Compound, System, Theory, Remark, Result
amorphous gallium zinc oxide with an atomic Ga:Zn ratio of 5:1, "H atom (neighbours Ga at 1.67 Å (which has 4 O), Ga at 1.94 Å (4 O); nearest O at 2.43 and 2.52 Å) at an O vacancy holding two H (charge +1; as one H on metal and a hydroxyl; the missing O was bonded to 3 Ga; nearest metals Ga at 1.8 Å, Ga at 1.9 Å, Ga at 2.3 Å, Zn at 2.8 Å and Ga at 3.0 Å)", HSE06 on r2SCAN geometries, not checked against measurements; a learned potential made the glass; this form is never the stable one in HSE06, isotropic ¹H hyperfine coupling 17.8 MHz; principal ¹H hyperfine value (smallest in size) 14.6 MHz; principal ¹H hyperfine value (middle in size) 15.3 MHz; principal ¹H hyperfine value (largest in size) 23.4 MHz
the gas-phase ion-pair formation e⁻ + MoCl(OH) → Mo(OH)⁺ + Cl⁻ + e⁻, -, B2GP-PLYP-D3(BJ)//ωB97X-D3(BJ), not checked against measurements, thermochemical threshold energy at 0 K 8.23 eV
Mg at the Mo(110)/β-Si₃N₄(0001) coincidence interface, "one impurity atom per 1.05 nm², near-coincidence match of 15:2 surface cells, in-plane rotation 19.5°, misfit accommodated by straining Si₃N₄ 3.6% and 1.5%", PBEsol, "not checked against measurements; an idealized interface, with no sites tried inside the Si3N4", segregation energy from a substitutional site in bulk Mo (negative if bound) (most stable site) -1.31 eV
the gas-phase dissociative electron attachment e⁻ + Ga(allyl) → Ga + allyl⁻, -, PBE0-D3(BJ)//ωB97X-D3(BJ), not checked against measurements, thermochemical threshold energy at 0 K 1.83 eV